Q: What does DFT-r2SCAN give for ordered Zr0.75Ti0.25As(11-20) [P3m1] (5.6 Å slab)?
A: The work function is 4.10 eV.